First-principles data

With HSE06+D3, we obtain for C6H6S6 in P21/c a shortest C nearest-neighbour distance of 1.084 Å and a maximum distance from C to its first-shell neighbors of 1.096 Å. With r2SCAN+D3(BJ), we obtain for monoclinic C6HBr2N3O6 in C2 a shortest C nearest-neighbour distance of 1.081 Å and a maximum distance from C to its first-shell neighbors of 1.481 Å. Calculations on C4H4N8O2 in P21/c with r2SCAN+D3(BJ) yield a shortest C nearest-neighbour distance of 1.074 Å and a maximum distance from C to its first-shell neighbors of 1.417 Å. Calculations on monoclinic Ge3Si4C3 in Cm with DFT-r2SCAN yield a shortest C nearest-neighbour distance of 1.897 Å and a maximum distance from C to its first-shell neighbors of 2.053 Å. Calculations on monoclinic Ca2Fe2Pb2C in C2/m with DFT-r2SCAN yield a shortest C nearest-neighbour distance of 1.743 Å and a maximum distance from C to its first-shell neighbors of 1.743 Å. With r2SCAN+D3(BJ), we obtain for monoclinic ethenetetracarbonitrile in P21/c a shortest C nearest-neighbour distance of 1.158 Å and a maximum distance from C to its first-shell neighbors of 1.417 Å. Calculations on C6H4Br2S in P21/c with HSE06+D3 yield a shortest C nearest-neighbour distance of 1.079 Å and a maximum distance from C to its first-shell neighbors of 1.438 Å. Calculations on monoclinic C28H20N2O2S2 in P21/c with r2SCAN+D3(BJ) yield a shortest C nearest-neighbour distance of 1.080 Å and a maximum distance from C to its first-shell neighbors of 1.512 Å.